Computed values

[r²SCAN+rVV10//rev-vdW-DF2] Co(CH2CHCH2)(CO)3 adsorbed on Si-terminated CoSi2(111) precovered with 8.1 Cl per nm², 1.49 nm² surface supercell (remark: the same calculation in rev-vdW-DF2 missed its lab check on clean surfaces; the surface itself rearranges): adsorption energy ΔE_ads (exothermic negative) = -0.48 eV, change in adsorbate binding energy from the clean surface (positive = weakened, negative = strengthened) = 0.14 eV
[HSE06-D3(BJ)//r²SCAN+rVV10] NH2/NH-terminated a-Si3N4 (4.3 NH2 nm⁻², 4.3 NH nm⁻²), etch step (*N)SiF3 + HF(g) → *NH + SiF4(g) (HF breaking the last Si-N back bond, with a neighbouring group of the surface as the proton's relay; once the site has reacted with 2 HF), Si center with bond distances of 1.57, 1.58 and 1.59 Å to F and 1.68 Å to N before reaction, 1.68 Å bond cleaved, 1.16 nm² simulation cell (remark: one patch of a glass that a learned potential made; one site of one small amorphous model; the reference surface relaxed to a lower form; the surface is metastable, as it has a lower form): theoretical E_gap (thin slab, incl. surface states, before reaction) = 4.88 eV, slab valence band maximum (VBM) including surface states, relative to vacuum, before reaction = -5.74 eV, LUMO level of the slab before the etch step (E_vac = 0) = -0.86 eV
[r²SCAN+rVV10//rev-vdW-DF2] Si3H8 adsorbed on Ni/Si-terminated NiSi(111) precovered with 1.9 acac per nm², 1.54 nm² cell, acac: acetylacetonate (remark: the same calculation in rev-vdW-DF2 missed its lab check on clean surfaces; an adsorbed state may be short-lived; the clean surface's cell may differ in width): change in adsorbate binding energy from the clean surface (positive = weakened, negative = strengthened) = 0.09 eV
[r²SCAN+rVV10] bare molybdenum (110) substrate, band of the rock of CH3 bonded to N (the 2nd highest in wavenumber of 4 such; one mode per cell) at the reacting site before the step NMe2* → MeN=CH2* + H* (earlier: NMe2 is adsorbed alone), 1.1 nm² supercell (remark: such values missed their lab check in r2SCAN+rVV10): harmonic vibrational wavenumber ν̃ = 1122 cm-1, harmonic freq. (deuterated, H → D) = 913 cm-1
[r²SCAN+rVV10] bilayer of WSiGeN4 (N-Si-N-W-N-Ge-N from the bottom) with its upper layer shifted 5/6 of the cell's long diagonal from AbBcBbA AbBcBbA stacking, sites lettered from the bottom, anions in capitals, AbBcBbA BcCaCcB is at 1/3 (remark: not checked against measurements): energy relative to AbBcBbA BcCaCcB stacking = 40.97 meV per unit cell, van der Waals gap (distance between facing atomic planes) = 3.198 Å, electrostatic potential difference (vacuum above minus vacuum below) = -1026.1 mV
[r²SCAN with half a core hole] amorphous indium gallium zinc oxide with an atomic ratio of In:Ga:Zn = 1:4:1, O atom (neighbours Ga at 1.83 Å (which has 4 O), Ga at 1.87 Å (4 O), Ga at 2.02 Å (6 O); 3.39 Å from the defect) at an O vacancy (charge +2; the missing O was bonded to 1 In and 2 Ga; nearest metals Ga at 2.6 Å, In at 2.7 Å, Ga at 3.1 Å, Ga at 3.3 Å and Zn at 3.4 Å) (remark: such values missed their lab check; a learned potential made the glass; includes a lasting rearrangement of the glass): O K-edge XAS onset shift vs. the same atom in the defect-free structure = 0.15 eV, defect-induced shift of the same atom's O K-edge absorption centroid = -0.14 eV
[DFT (r2SCAN)] amorphous indium gallium zinc oxide with an atomic ratio of In:Ga:Zn = 2:3:1, Ga atom (bonded to 4 O; 3.42 Å from the defect) at an O vacancy (charge +2; the missing O was bonded to 1 In, 2 Ga and 1 Zn; nearest metals In at 2.0 Å, Ga at 2.0 Å, Zn at 2.2 Å, Ga at 2.4 Å and Ga at 3.4 Å) (remark: not checked against measurements; a learned potential made the glass; includes a lasting rearrangement of the glass; without the cell's charged background, about 0.2 eV higher per unit of positive charge; with the core hole its sign may differ): ΔEB(Ga 1s, initial state) with respect to the pristine-film Ga average = -0.42 eV, initial-state Ga 1s core-level binding energy shift relative to the same atom in the defect-free structure = -0.32 eV
[DFT (r2SCAN)] HfO2 (space group Pca2_1, #29), H_i–v_Hf pair, charge -1, C1 symmetry, local vibrational mode: the 2nd highest of 3, a bend or wag of H across its bond to O: change in harmonic vibrational frequency on ¹⁸O labelling of one ¹⁶O lying 0.98 Å from the H of the defect = -3.7 cm-1
[PBEsol on r²SCAN geometries] Re (space group P6_3/mmc, #194), Cr diffusing by the vacancy mechanism, substitutional on the Re site, paired with V_Re (remark: not checked against measurements): migration barrier in all three dimensions = 1.52 eV, highest saddle-point energy for solute jumps, relative to the most stable solute–vacancy pair = 1.18 eV, Eb(solute–vacancy), with Eb > 0 for attraction = 0.09 eV
[HSE06 ΔSCF on r²SCAN geometries] amorphous Ga-Zn-O with Ga:Zn = 1:5, O atom (neighbours Ga at 1.82 Å (which has 4 O), Zn at 1.93 Å (4 O), Zn at 1.96 Å (3 O); 2.5 Å from the defect) at an O vacancy (charge 0; the missing O was bonded to 1 Ga and 3 Zn; nearest metals Zn at 1.5 Å, Zn at 1.6 Å, Zn at 1.6 Å, Ga at 2.6 Å and Zn at 3.2 Å) (remark: not checked against measurements; a learned potential made the glass): core-electron binding energy shift ΔCEBE of O 1s from the O mean in the defect-free film = -0.76 eV
[transition-state theory on HSE06-D3(BJ)//r²SCAN+rVV10] (110)-oriented silicon in which every top surface atom carries one H atom, etch step (*Si)(*SiH)2Si(NH2) + HCl(g) → (*Si)(*SiH)SiCl(NH2) + *SiH2 (HCl breaking the Si-Si chain bond), 1.25 nm² supercell (remark: r2SCAN+rVV10 missed its lab check on barriers): log₁₀ of the barrier-crossing rate (s⁻¹ per free site) from the gas phase at 25 °C and 1 Torr = -20.2, log₁₀ of the barrier-crossing rate (s⁻¹ per free site) from the gas phase at 250 °C and 1 Torr = -10.4, log₁₀ of the barrier-crossing rate (s⁻¹ per free site) from the gas phase at 600 °C and 1 Torr = -5.0, log₁₀ of the surface reaction rate constant k (s⁻¹) from the adsorbed state at 25 °C = -16.7, log₁₀ of the surface reaction rate constant k (s⁻¹) from the adsorbed state at 250 °C = -4.0, log₁₀ of the surface reaction rate constant k (s⁻¹) from the adsorbed state at 600 °C = 2.8
[ωB97M-V/C-PCM//B3LYP-D4] Ge–N bond-breaking step in wet etching of surface-oxidized germanium nitride by aqueous HF with H3O⁺ (GeF3-NHGe(OH)3 cluster), reactants plus 3 explicit H2O, preformed etchant complex conc. 1 M, associative mechanism (remark: this method missed its lab check; rough, as its top isn't a saddle): effective activation Gibbs energy at 25 °C (maximum rise above the lowest preceding minimum, reactants included) = 42.9 kJ/mol, base-10 logarithm of the per-bond Eyring rate in s⁻¹ at 25 °C and a pre-associated etchant concentration of 1 mol L⁻¹ = 5.3
[HISS + transition-state theory with a kT/h prefactor] silicon dangling bond back-bonded to three silicon atoms near the interface of HfSiO4 with Si(001), 0.5 Å into the Si from interface 2, the lower (001) face of Si against HfSiO4, total charge +1, reaction: Si-H → bare Si + H in a nearby bond (remark: one path at one site in one model; the same calculation in HSE06 missed its lab check): log10 of the ZPE-corrected reverse rate constant in s⁻¹ at 125 °C = 5.4, log10 of the ZPE-corrected reverse rate constant in s⁻¹ at 400 °C = 8.7
[RPBE//rev-vdW-DF2] reaction cyclo[CH2CHCHCHCHCH]* → C6H6* + H* on Mo/Si-terminated tetragonal MoSi2(110) (remark: not checked against measurements): surface reaction energy ΔE, each adsorbate in its own cell = -0.22 eV
[r²SCAN on r²SCAN+rVV10 geometries] bare Ge(100), with buckled dimers (p(2×2)), N atom (in NH; bonded to H, and to 2 Ge of the surface) of reacted NH (inserted into a surface Ge-Ge bond), coverage 0.78 per nm² (remark: other products may be lower): ground-state QTAIM charge of N = -1.40 e, Bader charge on N in the core-hole state, including the charge of the hole = -1.27 e, number of electrons gained by the adsorbate on core-hole formation from Bader analysis, which overestimates the charge transfer = 0.64
[RPBE] Ta substituting for Si at the (112)[1-10] symmetric tilt grain boundary in C11b WSi2, one solute atom per 0.82 nm² (remark: not checked against measurements; the solute relaxes over 1 Å off that site): solute segregation energy to the energetically preferred site from a substitutional site in bulk WSi2 (negative if bound) = -2.29 eV
[r²SCAN+rVV10] diamond(100)-(2×1), with one H on each dimer atom, after replacing 11.9 H per nm² by Br, reaction H(surface) + 1/2 Br2(g) → Br(surface) + 1/2 H2(g), surface unit cell of 1.01 nm² (remark: this method missed its lab check on metals; a rebuilt layer, which a real surface needn't reach): average reaction energy from zero to this coverage = 1.24 eV
[ωB97M-V/SMD//B3LYP-D4] the aqueous cleavage of the Si-O bond of Si(OH)2-O in the ring Si(OH)2O(SiH2O)4 (a cluster model of SiO2) by HF with H3PO4, 3 further explicit waters, etchant at 1 mol/L, its parts already together, associative path (remark: this method missed its lab check): effective activation Gibbs energy at 25 °C (maximum rise above the lowest preceding minimum, reactants included) = 44.4 kJ/mol, base-10 logarithm of the per-bond Eyring rate in s⁻¹ at 25 °C and a pre-associated etchant concentration of 1 mol L⁻¹ = 5.0
[a mean-field microkinetic model on rev-vdW-DF2 (worse than guessing on published processes)] thermal ALD of Pt on Pt(111) from PtF6, then Si2H6, doses: 10 Pa for 2 s then 100 Pa for 10 s, with 5 s purges (remark: this model missed its lab check; some by-products' volatility is assumed; saturation is unsure, as dense layers rebuild the surface; by-products leave only because the model's crowding weakens their binding; self-limited growth): net Pt GPC at 300 °C = 0.71 atoms/nm², net Pt GPC at 400 °C = 4.1 atoms/nm²
[rev-vdW-DF2] bare ruthenium (0001) substrate, band of the rock of CH3 bonded to two Ru (the lower in wavenumber of 2 such; one mode per cell) at the reacting site after the step AlMe3 → AlMe2* + Me*, 1.0 nm² supercell (remark: such values missed their lab check in r2SCAN+rVV10; the product may have lower forms): harmonic vibrational wavenumber ν̃ = 625 cm-1
[DFT-LDA] perovskite (CaTiO3)_8 cell with 1 O missing and Zn occupying 1 of the Ti positions, minimum-energy configuration among those sampled, fully optimized, P1 symmetry, a ≤ b ≤ c in pseudocubic notation, monodomain, clamped-cell response at 0 K (remark: the same calculation in r2SCAN+rVV10 missed its lab check; the cell is polar, so this may be a frozen ferroelectric's response; r2SCAN+rVV10 overestimates undoped CaTiO3's permittivity): smallest eigenvalue of the static dielectric tensor = 76.6, intermediate principal component of the diagonalized static dielectric tensor = 112, maximum static dielectric eigenvalue ε_max = 119
[PBEsol on HSE06 geometries] 4H-SiC, vanadium atom occupying a Si lattice site neighboring a Be atom occupying a Si lattice site, 4H polytype, charge -2, spin 1/2, on the hexagonal site of Si and the quasi-cubic site of Si, about Cs symmetry, nucleus: V with 4 C at 1.85 to 2.09 Å, part of the defect and with the most spin (remark: transition-metal guests' couplings missed their lab check; the orbital term is left out, and may be large): A_iso(⁵¹V) = -71.3 MHz, ⁵¹V anisotropic hyperfine coupling constant b (A∥ = A_iso + 2b) = -80.8 MHz
[DD-r²SCAN] alpha-Al2O3 (space group R-3c), Ga on Al's site next to interstitial H, net spin 0 μB at charge +1 and 1 μB at charge 0, in a metastable form at charge 0 (remark: one charge is never the lowest (negative U)): charge-state transition level (0/+) referenced to the VBM = 8.15 eV, charge-state transition level (0/+) under the CBM = 2.00 eV
[r²SCAN+rVV10] borosilicate glass (Si30B8O72 model, Si:B = 15:4), reaction Si-O + NH3 → Si-NH2 + H-O of one molecule with one Si-O bond, attack on Si bonded to 4 O, cleaving one typical 1.61 Å bond to O that bridges 2 Si at 144° (remark: the glass is a bond-switching model): ΔE_ZPE (free gas + empty glass → pre-reactive complex) = 0.03 eV, change in zero-point energy from the isolated gas molecule and empty glass to the transition state = 0.00 eV, zero-point energy correction to the reaction energy (relative to the free gas and the empty glass) = 0.08 eV